{"compound": "InGaZnO₄ (amorphous, low density, 5.24 g/cm³)", "system": "Zn atom (neighbours O at 1.93, 1.96, 2.05 and 2.18 Å; nearest metal Ga at 2.78 Å; 3.12 Å from the defect) at interstitial H (charge +1; as a hydroxyl; nearest metals In at 2.6 Å, In at 2.7 Å, Ga at 3.0 Å, Ga at 3.1 Å and Zn at 3.1 Å)", "method": "HSE06 ΔSCF on r2SCAN geometries", "remark": "not checked against measurements; a learned potential made the glass; without the cell's charged background, about 0.2 eV higher per unit of positive charge", "Zn 2p core-level shift (CLS) from the mean Zn binding energy in the pristine film [eV]": 0.67}
{"compound": "amorphous indium gallium zinc oxide with an atomic ratio of In:Ga:Zn = 2:2:1", "system": "Zn atom (neighbours O at 1.99, 1.99, 2.07, 2.16 and 2.43 Å; nearest metal Ga at 2.75 Å), defect-free, melt-quenched sample 6", "method": "r2SCAN ΔSCF", "remark": "not checked against measurements; a learned potential made the glass", "Zn 2p core-level shift (CLS) from the mean Zn binding energy in the pristine film [eV]": 0.16}
{"compound": "amorphous In-Ga-Zn oxide (In:Ga:Zn = 5:1:6)", "system": "Zn atom (neighbours O at 1.85, 1.96, 1.98 and 2.33 Å; nearest metal In at 2.70 Å; 2.7 Å from the defect) at an O vacancy (charge +2; the missing O was bonded to 3 In and 1 Zn; nearest metals In at 2.4 Å, In at 2.5 Å, Zn at 2.7 Å, In at 2.9 Å and Zn at 3.1 Å)", "method": "LAK ΔSCF on r2SCAN geometries", "remark": "not checked against measurements; a learned potential made the glass; without the cell's charged background, about 0.2 eV higher per unit of positive charge", "Zn 2p core-level shift (CLS) from the mean Zn binding energy in the pristine film [eV]": 0.61}
{"compound": "a-In-Zn-O (cation ratio In:Zn = 1:3)", "system": "Zn atom (with a share of the trapped electrons; neighbours O at 1.97, 1.97 and 2.07 Å; nearest metal Zn at 2.52 Å; 2.16 Å from the defect) at interstitial H (charge -1; as a hydroxyl; nearest metals Zn at 2.2 Å, Zn at 2.4 Å, Zn at 2.4 Å, Zn at 2.4 Å and Zn at 2.4 Å)", "method": "LAK ΔSCF on r2SCAN geometries", "remark": "not checked against measurements; a learned potential made the glass; it may ionize in a larger cell; metals trap two of the electrons, and in HSE06 such forms are almost never as stable as charge +1; without the cell's charged background, about 0.2 eV higher per unit of positive charge", "Zn 2p core-level shift (CLS) from the mean Zn binding energy in the pristine film [eV]": -0.30}
{"compound": "amorphous In-Ga-Zn oxide (In:Ga:Zn = 2:1:1)", "system": "Zn atom (neighbours O at 1.97, 2.01, 2.03 and 2.49 Å; H at 1.66 Å; nearest metal Zn at 3.04 Å; 1.66 Å from the defect) at an O vacancy holding two H (charge 0; as two H on metals; the missing O was bonded to 1 In, 1 Ga and 2 Zn; nearest metals In at 1.9 Å, Ga at 2.0 Å, Zn at 2.1 Å, Zn at 2.2 Å and Zn at 3.6 Å)", "method": "HSE06 ΔSCF on r2SCAN geometries", "remark": "not checked against measurements; a learned potential made the glass", "Zn 2p core-level shift (CLS) from the mean Zn binding energy in the pristine film [eV]": 0.17}
{"compound": "amorphous indium gallium zinc oxide with an atomic ratio of In:Ga:Zn = 1:2:1", "system": "Zn atom (neighbours O at 1.93, 1.95, 1.97 and 2.05 Å; nearest metal Ga at 2.99 Å), defect-free, melt-quenched sample 3", "method": "LAK ΔSCF on r2SCAN geometries", "remark": "not checked against measurements; a learned potential made the glass", "Zn 2p core-level shift (CLS) from the mean Zn binding energy in the pristine film [eV]": 0.00}
{"compound": "amorphous In-Ga-Zn oxide (In:Ga:Zn = 1:3:6)", "system": "Zn atom (neighbours O at 1.88, 1.93, 2.01 and 2.03 Å; nearest metal Zn at 3.03 Å; 2.42 Å from the defect) at interstitial H (charge +1; as a hydroxyl; nearest metals Ga at 2.4 Å, Zn at 2.4 Å, Zn at 2.6 Å, Ga at 3.2 Å and Zn at 3.4 Å)", "method": "LAK ΔSCF on r2SCAN geometries", "remark": "not checked against measurements; a learned potential made the glass; without the cell's charged background, about 0.2 eV higher per unit of positive charge", "Zn 2p core-level shift (CLS) from the mean Zn binding energy in the pristine film [eV]": 0.14}
{"compound": "a-Ga-Zn-O (cation ratio Ga:Zn = 1:5)", "system": "Zn atom (with a share of the trapped electrons; neighbours O at 1.93 and 1.98 Å; nearest metal Zn at 2.53 Å; 1.45 Å from the defect) at an O vacancy (charge 0; the missing O was bonded to 4 Zn; nearest metals Zn at 1.5 Å, Zn at 1.7 Å, Zn at 2.0 Å, Zn at 2.1 Å and Zn at 2.8 Å)", "method": "LAK ΔSCF on r2SCAN geometries", "remark": "not checked against measurements; a learned potential made the glass", "Zn 2p core-level shift (CLS) from the mean Zn binding energy in the pristine film [eV]": 0.63}
{"compound": "amorphous indium gallium zinc oxide with an atomic ratio of In:Ga:Zn = 1:3:2", "system": "Zn atom (neighbours O at 1.84, 1.86 and 2.16 Å; nearest metal Ga at 2.82 Å; 2.75 Å from the defect) at an O vacancy (charge +2; the missing O was bonded to 2 In and 2 Zn; nearest metals In at 2.0 Å, In at 2.2 Å, Zn at 2.7 Å, Zn at 3.2 Å and Zn at 3.7 Å)", "method": "r2SCAN ΔSCF", "remark": "not checked against measurements; a learned potential made the glass; without the cell's charged background, about 0.2 eV higher per unit of positive charge", "Zn 2p core-level shift (CLS) from the mean Zn binding energy in the pristine film [eV]": 1.22}
{"compound": "amorphous In-Ga-Zn oxide (In:Ga:Zn = 4:1:1)", "system": "Zn atom (neighbours O at 1.93, 1.95, 2.18 and 2.19 Å; H at 1.90 Å; nearest metal In at 2.76 Å; 1.9 Å from the defect) at an O vacancy holding two H (charge +2; as one H on metal and a hydroxyl; the missing O was bonded to 3 In and 1 Zn; nearest metals Zn at 1.9 Å, In at 2.1 Å, In at 2.2 Å, In at 2.4 Å and In at 3.6 Å)", "method": "r2SCAN ΔSCF", "remark": "not checked against measurements; a learned potential made the glass; without the cell's charged background, about 0.2 eV higher per unit of positive charge", "Zn 2p core-level shift (CLS) from the mean Zn binding energy in the pristine film [eV]": 0.62}
{"compound": "wurtzite ZnO", "space_group": "P6₃mc", "system": "complex formed by oxygen-site fluorine and oxygen-site sulfur (F_O–S_O), charge +1, atom: Zn with 2 O at 1.91 Å, 1 F at 2.17 Å and 1 S at 2.22 Å, 2.2 Å from the defect", "method": "HSE06 ΔSCF on r2SCAN geometries", "remark": "such values missed their lab check, which had only other elements", "Zn 2p XPS chemical shift relative to the defect-free host [eV]": 1.12}
{"compound": "amorphous In₃GaZn₂O₈ with an amorphous HfO₂ overlayer", "system": "Zn atom (bonded to 3 O at 1.98 to 2.13 Å and 1 Ga at 2.48 Å; 3.0 Å from the defect's centre; 1.3 Å into the amorphous In3GaZn2O8 from the interface) at an O vacancy with added H (charge +1; 0.4 Å into the amorphous HfO2 from the interface) in a stack", "method": "PBEsol ΔSCF on HSE06 geometries", "remark": "atoms' shifts narrowly missed their lab check; one small model of the interface; atoms move off their sites; the passivant doesn't stay bonded at the defect", "EB − ⟨EB⟩ for Zn 2p (average taken inside the amorphous In₃GaZn₂O₈ without the defect) [eV]": 0.19, "Zn 2p core-level shift in the initial-state approximation, relative to the average for atoms inside the amorphous In₃GaZn₂O₈ in the absence of the defect [eV]": 0.70, "total minus initial-state Zn 2p BE shift, both measured from the mean line inside the amorphous In₃GaZn₂O₈ with the defect absent [eV]": -0.51}